Simulation summary

When the (103) surface of V5SiC2 [Immm] is calculated with r2SCAN meta-GGA, the work function φ is 4.89 eV.
When GdNi2Al [Pmma] is calculated with r2SCAN meta-GGA, the K0 is 100 GPa.
When HfMoSi [P-62m] is calculated with r2SCAN meta-GGA, the K0 is 190 GPa.
When Mo3Fe3C(111) surface [Fd-3m] is calculated with r2SCAN meta-GGA, the surface formation energy is 2.45 J m-2.
We ran DD-RSH-CAM with spin-orbit coupling on Ba3In2O6 [I4/mmm] and found that its offset of the lowest direct gap above the band gap calculated with DD-RSH-CAM is 0.84 eV.
We ran DD-r2SCANH with spin-orbit coupling on Bi7O5F11 [C2] and found that its DD-r2SCANH minimum direct gap minus fundamental gap is 0.04 eV.
When B2 TiCo [Pm-3m] is calculated with r2SCAN+rVV10, the average energy of a set of vacancies is 2.11 eV.
When BaMo3Te3 [P6_3/m] is calculated with r2SCAN+rVV10, the K0 is 56 GPa.
We ran r2SCAN+rVV10 on Ba3Au4Sb4(311) surface [C2/m] and found that its surface formation energy is 0.64 J m-2.
We ran r2SCAN meta-GGA on ordered Hf0.75Zr0.25C [Pm-3m] and found that its mass density is 11.08 g/cm3, its E_compound − E_competing phases is 4 meV per atom, its cohesive energy is 7.97 eV atom⁻¹ and its electronic density of states at the Fermi level N(EF) is 0.12 per eV per atom.
When PrPt4B [P6/mmm] is calculated with r2SCAN meta-GGA (remark: 4f moments left out), the total magnetic moment per atom is 0.00 μB/atom.
We ran r2SCAN meta-GGA on Bi3CoNb12O36(011) surface [P1] (remark: perhaps lowered by a distortion) and found that its surface formation energy is 0.81 J m-2.
We ran G₀W₀@r2SCAN, before the exciton on hexagonal InGaO3 and found that its calculated QP gap Eg (G₀W₀, no e–h interaction) is 3.72 eV.
We ran r2SCAN+rVV10 on LaMg3Ag2 [P6/mmm] and found that its E_form is -0.21 eV atom⁻¹.
We ran r2SCANh on HgIn4As4Se [R3m] and found that its calculated band gap is 0.39 eV.
We ran r2SCAN+rVV10, against HSE06's band edges on Sn on Te's site in AgCd2AlTe4 [I-42m] and found that its donor CTL below the CB minimum is 1.35 eV, its acceptor charge transition level referenced to the VBM is 0.92 eV and its trap depth of the deepest defect level, relative to the nearest band edge is 0.90 eV.